| formula | space group | case | method | remark | result |
|---|---|---|---|---|---|
| gaseous Mo(CO)(CNMe)⁺ | - | sextet, cation of: carbonyl(methyl isocyanide)molybdenum | ωB97X-D3(BJ) | - | shortest Mo-C distance (center to ligand) 2.218 Å; longest Mo-C distance (center to ligand) 2.232 Å; C-Mo-C angle 180 degrees |
| bare Ru(0001) surface | - | reaction HfCp(NMe2)3 → C11H22HfN3* + H* (by C-H scission; HfCp(NMe2)3 = (cyclopentadienyl)tris(dimethylamido)hafnium) at a full inhibitor layer of hexafluoroacetylacetone (enol) (bound by Hhfac → C5HO2F6* + ½ H2; 2.5 per nm²), 1.57 nm² cell | optB88-vdW//r²SCAN+rVV10 | not checked against measurements; a product has no bond to the surface, and might desorb; the inhibitors move aside, over an unknown barrier | reaction energy (from the separated reactants to the adsorbed products) -1.46 eV |
| S substituting for Co at the coincidence interface of Si-terminated CoSi2(111) with N-terminated wurtzite AlN(000-1) | - | one solute atom per 1.10 nm², matched at 9:13 surface cells, rotated by 13.9°, AlN strained by 0.7% and 0.7% | RPBE | not checked against measurements; an idealized interface, with no sites tried inside the AlN; the solute relaxes over 1 Å off that site | segregation energy from a substitutional site in bulk CoSi2 (negative if bound) (most stable site) -0.83 eV |
| polar orthorhombic (Pca21) ZrO2 with Ba on 3.12% of the cation sites and compensating vacancies on 1.56% of the O sites | - | (111) film at -1% biaxial strain, one quasi-random Zr31BaO63 cell, single domain, axis 1 the long one and 3 along the polarization as counted from fluorite | DFT-LDA | not checked against measurements | elastic constant C44 86 GPa; elastic constant C55 92 GPa; elastic constant C66 121 GPa |
| Ba-doped polar orthorhombic Hf0.5Zr0.5O2 (Pca2₁) with Ba on 3.12% of cation sites and charge-compensating vacancies on 1.56% of O sites | - | (001) film at -2% biaxial strain, one quasi-random Zr16Hf15BaO63 cell | DFT (PBEsol) | not checked against measurements | mean static permittivity (at fixed strain) 23.0; static permittivity normal to the film (at fixed strain) 25.1; mean optical permittivity 5.33; static permittivity along the long axis a (at fixed strain) 20.2; static permittivity along b (at fixed strain) 23.7; static permittivity along the polar axis c (at fixed strain) 25.1 |
| interstitial H in amorphous In-Ga-Zn oxide (In:Ga:Zn = 1:2:1) | - | charge +1, as a hydroxyl whose O is bonded to Ga at 1.83 Å, In at 2.18 Å, with the next O 1.48 Å from H | r2SCAN meta-GGA | a learned potential made the glass; this method's wavenumbers just missed their lab check | harmonic O-H stretch wavenumber 2630 cm-1; O-H bond length 1.021 Å; Bader charge of H 0.63 e |
| Sc-doped polar orthorhombic Hf0.5Zr0.5O2 (Pca2₁) with Sc on 6.25% of cation sites and charge-compensating vacancies on 1.56% of O sites | - | (001) film at -1% biaxial strain, one quasi-random Hf15Zr15Sc2O63 cell, single domain, axis 1 the long one and 3 along the polarization as counted from fluorite | r2SCAN meta-GGA | not checked against measurements | elastic constant C44 86 GPa; elastic constant C55 88 GPa; elastic constant C66 127 GPa |
| SiH2I2 adsorbed on the fluorinated α-Al2O3(0001) surface with a bridging F density of 15.3 nm⁻² | - | coverage 0.73 per nm², intact | r²SCAN+rVV10 | - | deformation energy of the surface 0.00 eV; deformation energy of the adsorbate 0.00 eV; interaction energy of the deformed adsorbate and surface -0.34 eV; nonlocal dispersion term of the adsorption energy -0.27 eV; zero-point energy change on adsorption 0.01 eV; highest harmonic wavenumber of the adsorbate 2274 cm-1 |
| surface step cyclo[CH(SiCl3)CHCHCHCH]* → (Cp)* + SiCl3* on the Si-terminated C54-TiSi2(111) surface | - | - | harmonic transition-state theory on rev-vdW-DF2 | this method missed its lab check on barriers; the surface itself rearranges; a lower path, on which other bonds change too, may exist | log10 of the backward rate constant in s⁻¹ (300 °C, per site at unit coverages) -2.9 |
| AlH(CH3)2I* → AlH(CH3)I* + CH3* on Al-terminated θ-CuAl2(001) | - | - | harmonic transition-state theory on r²SCAN+rVV10//rev-vdW-DF2 | the same calculation in rev-vdW-DF2 missed its lab check on barriers | log10 of the forward rate constant in s⁻¹ (200 °C) 5.9; log10 of the forward rate constant in s⁻¹ (300 °C) 6.8; log10 of the forward rate constant in s⁻¹ (400 °C) 7.5; log10 of the backward rate constant in s⁻¹ (300 °C, per site at unit coverages) 4.6 |
| 2H-MoS2 | - | Nb dopant on a Mo site, in the growth that favours it most, with chemical potentials relative to the elements of -3.17 eV for Nb and -2.47 eV for Mo | r²SCAN+rVV10 with HSE06 band edges | not checked against measurements | formation energy with Fermi level at valence band top (charge -1) 0.25 eV; formation energy with Fermi level in mid gap -0.49 eV |
| gaseous Ti(NH2)2(NMe2)⁻ | - | anion of: diamido(dimethylamido)titanium | ωB97M-V//ωB97X-D3(BJ) | a ground state's spin is unsure; spin-contaminated; the ion is at best metastable | ground-state spin multiplicity 1 |
| hydrogenated amorphous silicon nitride (SiN:H) with 20% H (modelled as Si44N62H26) | - | reaction Si-N + H2 → Si-H + H-N of one molecule with one Si-N bond, at one 1.75 Å bond picked for a low transition state, with the attacked Si bonded to 4 N, and the leaving N to 3 Si at angles of 116° and 133° to the bond | r²SCAN on r²SCAN+rVV10 geometries | barely checked against measurements; the glass is a bond-switching model; other bonds change too; probably about 0.2 eV too low, to judge by coupled cluster on molecules; the attacked bond doesn't fully break | transition-state energy (relative to the free gas and the empty glass) 1.33 eV; activation barrier (from the molecule's lowest state beside the bond) 1.16 eV |
| YAgPb | #189 | r2SCAN structure | HSE06 hybrid DFT | - | ballistic conductance per area (across the (0001) plane) 0.0812 ×10¹⁵ S/m²; ballistic conductance per area (across the (10-10) plane) 0.0467 ×10¹⁵ S/m²; ballistic conductance per area (across the (11-20) plane) 0.0463 ×10¹⁵ S/m²; ballistic conductance per area (across the (10-11) plane) 0.0750 ×10¹⁵ S/m² |
| conversion of cyclo[C(CH2CH3)(SiH)CHCHCHCH](ads) to EtCp(ads) and SiH(ads) on δ-Ni2Si(100) terminated by nickel (cell setting b < a < c) | - | - | harmonic transition-state theory on r²SCAN+rVV10//rev-vdW-DF2 | the same calculation in rev-vdW-DF2 missed its lab check on barriers | log10 of the forward rate constant in s⁻¹ (200 °C) 5.6; log10 of the forward rate constant in s⁻¹ (300 °C) 7.0; log10 of the forward rate constant in s⁻¹ (400 °C) 8.0; log10 of the backward rate constant in s⁻¹ (300 °C, per site at unit coverages) 5.2 |
| Cd-doped, O-deficient tetragonal HfO2 (P42/nmc) with Cd on 9.38% of cation sites and compensating vacancies on 4.69% of O sites | - | stress-free, one quasi-random Hf29Cd3O61 cell | HSE06 hybrid DFT | not checked against measurements; the tetragonal cell is distorted, and is tetragonal only on average | shortest edge of the pseudocubic cell 5.104 Å; middle edge of the pseudocubic cell 5.107 Å; longest edge of the pseudocubic cell 5.143 Å |
| Na-for-W substitution in amorphous W4N | - | mean over sites | r2SCAN meta-GGA | not checked against measurements; a learned potential made the glass | substitution energy (against bulk Na and bulk W) 2.85 eV |
| stepped (000-1) surface of 4H-SiC (bilayer step height), all other surface sites capped by H | - | reaction PH3(g) → PH2* + H* (dissociative adsorption) at two neighbouring atoms of a step's edge (bare Si and bare Si), 2.62 nm² cell | r²SCAN+rVV10 | this method missed its lab check on barriers; a barrierless path may exist; a spin crossing wasn't calculated; a structure isn't fully relaxed; its electronic state is in doubt | transition-state energy (relative to the separated reactants) -0.38 eV |
| amorphous In-Ga-O with In:Ga = 1:1 | - | O atom (neighbours Ga at 1.87 Å (which has 4 O), In at 2.15 Å (6 O), In at 2.19 Å (6 O); 3.26 Å from the defect) at an O vacancy (charge +2; the missing O was bonded to 1 In and 2 Ga; nearest metals Ga at 1.8 Å, In at 2.3 Å, Ga at 2.7 Å, Ga at 2.8 Å and In at 3.2 Å), 1 eV broadening, energy scale calibrated to ZnO's measured peak | r²SCAN with half a core hole | such values missed their lab check; a learned potential made the glass; includes a lasting rearrangement of the glass | onset of the O K-edge absorption (where the cross-section reaches 0.25 Mb) 531.34 eV; centroid of the O K-edge absorption (over 528 to 548 eV) 538.76 eV; peak energy of the O K-edge absorption (1st of 3 peaks) 533.6 eV; peak energy of the O K-edge absorption (2nd of 3 peaks) 538.7 eV; peak energy of the O K-edge absorption (3rd of 3 peaks) 547.1 eV |
| CH3CHOH adsorbed on W(110) | - | - | rev-vdW-DF2 | - | shortest bond from adsorbate C to surface W 2.25 Å; shortest bond from adsorbate H to surface W 2.08 Å; shortest bond from adsorbate O to surface W 2.23 Å; longest C-H bond length within the adsorbate 1.15 Å; C-C bond length within the adsorbate 1.53 Å; C-O bond length within the adsorbate 1.52 Å |
| clean Si(001)-2×1 | - | reaction P(SiH3)3(g) → P(SiH3)2* + SiH3* (dissociative adsorption; the two halves go to the two atoms of one dimer) at whichever two nearby dimer atoms give the lowest path (bare Si and bare Si), 2.36 nm² cell | HSE06-D3(BJ)//r²SCAN+rVV10 | not checked against measurements | adsorption energy before reaction (negative if bound) -2.12 eV; reaction energy (from the separated reactants to the product) -3.02 eV; reaction energy (from the separated reactants to the product, at the best site found) -3.22 eV |
| reaction between surface-bound AlI and H that leaves Al and HI adsorbed on the (111) plane of molybdenum | - | - | harmonic transition-state theory on RPBE//rev-vdW-DF2 | only an estimate, as no saddle converged | log10 of the forward rate constant in s⁻¹ (200 °C, per site at unit coverages) -11.0; log10 of the forward rate constant in s⁻¹ (300 °C, per site at unit coverages) -6.7; log10 of the forward rate constant in s⁻¹ (400 °C, per site at unit coverages) -3.7; log10 of the backward rate constant in s⁻¹ (300 °C, per site at unit coverages) 9.6 |
| adsorbed SiH3OC(CH3)(CHC(CH3)(O)) on Ir(111) | - | - | optB88-vdW//rev-vdW-DF2 | the same calculation in rev-vdW-DF2 missed its lab check; a lower, chelated state may have been missed | adsorption energy (negative if bound) -1.56 eV; formation energy (against CH4(g), H2O(g), SiH4(g) and H2(g)) 3.44 eV |
| reaction cyclo[CH2CH2CH2CH2CH2CH2]* → cyclo[CH2CH2CH2CH2CH2CH]* + H* on Mo/N-terminated β-Mo2N(001) | - | - | rev-vdW-DF2 | - | C-H distance in the transition state (breaking bond) 1.59 Å; magnitude of the transition state's imaginary frequency (rigid slab) 932 cm-1; net Bader charge on the adsorbate in the transition state -0.38 e; zero-point correction to the forward barrier -0.16 eV |
| (110) SrO/BaO superlattice in the rock-salt structure | - | 2 and 2 cation planes in turn, stress-free, space group Pmmn | DFT (PBEsol) | not checked against measurements | lowest zone-center optical phonon (16-atom cell, no LO-TO splitting) 62 cm-1; highest zone-center optical phonon (16-atom cell, no LO-TO splitting) 381 cm-1 |
| amorphous In-Ga-Zn oxide (In:Ga:Zn = 3:1:2) | - | O atom (bonded to 1 In, 1 Ga and 1 Zn; 3.51 Å from the defect) at an O vacancy (charge 0; the missing O was bonded to 1 In, 2 Ga and 1 Zn; nearest metals In at 1.7 Å, Ga at 2.0 Å, Zn at 2.1 Å, Ga at 2.2 Å and In at 3.7 Å) | r2SCAN meta-GGA | such values missed their lab check; a learned potential made the glass; it may ionize in a larger cell | quadrupole coupling C_Q of ¹⁷O 4.83 MHz; field-gradient asymmetry η 0.77 |
| the reaction SiH2CH2CHCH2* → SiHCH2CHCH2* + H* on Co/Si-terminated CoSi2(110) | - | - | rev-vdW-DF2 | not checked against measurements; the surface itself rearranges | reaction energy (each species adsorbed separately) 0.03 eV |
| F atom transfer from adsorbed SiHF2 to the Si-terminated NbSi2(10-12) surface, leaving SiHF* | - | - | harmonic transition-state theory on rev-vdW-DF2 | this method missed its lab check on barriers | log10 of the forward rate constant in s⁻¹ (200 °C) 8.8; log10 of the forward rate constant in s⁻¹ (300 °C) 9.5; log10 of the forward rate constant in s⁻¹ (400 °C) 9.9 |
| amorphous HfO2 with 6.7 OH per nm² | - | reaction O-H* + HfCl4 → O-HfCl3* + HCl at a full inhibitor layer of ethanol (bound by EtOH + OH* → C2H5O* + H2O; 5.9 per nm²), less one molecule per cell,, 1.19 nm² cell, gas at 10 Pa | transition-state theory on optB88-vdW//r²SCAN+rVV10 | not checked against measurements; one patch of a glass that a learned potential made; with estimated vibrations | log10 of the net rate per site in s⁻¹, ignoring competing reactions (150 °C) -5.1; log10 of the net rate per site in s⁻¹, ignoring competing reactions (250 °C) -4.4; log10 of the net rate per site in s⁻¹, ignoring competing reactions (350 °C) -3.8 |
| the gas-phase reaction Hf(CH3O)3Cp + C6H5OH → Hf(OC6H5)(CH3O)3 + CpH | - | second reactant: a molecular model of a phenolic hydroxyl; surface modeled: an oxidised carbon mask, or a resist | r²SCAN-D4//ωB97X-D3(BJ) | not checked against measurements; part of the path wasn't followed, so the barrier may be higher | activation enthalpy at 298 K (from separated reactants, singlet path) 31.4 kJ/mol |
| the rock-salt TiC(001) / fcc Ir(111) junction | - | listed from the bottom up, matched at 11:16 surface cells, strained by up to 1%, each crystal's close-packed rows turned from the last one's by 4° | r2SCAN meta-GGA | an idealized interface | interlayer spacing (between the lower TiC and the upper Ir) 2.09 Å; shortest C-Ir distance (between the lower TiC and the upper Ir) 2.06 Å; shortest Ti-Ir distance (between the lower TiC and the upper Ir) 2.49 Å |
| amorphous In-Ga-Zn-O (In:Ga:Zn = 1:1:2) | - | Zn atom (neighbours O at 1.91, 1.96 and 1.99 Å; H at 1.69 Å; nearest metal Zn at 2.87 Å; 1.69 Å from the defect) at interstitial H (charge -1; as H on metal; nearest metals Zn at 1.7 Å, Zn at 1.7 Å, Zn at 2.7 Å, In at 2.9 Å and Zn at 3.0 Å) | r2SCAN meta-GGA | such values missed their lab check; a learned potential made the glass; usually not the lowest form at this charge | quadrupole coupling C_Q of ⁶⁷Zn -16.9 MHz; field-gradient asymmetry η 0.52 |